DFT results

Calculations on K₂NaFeO₂ (P4₂/mnm) with r2SCAN meta-GGA yield a volume of 20.4 Å3/atom.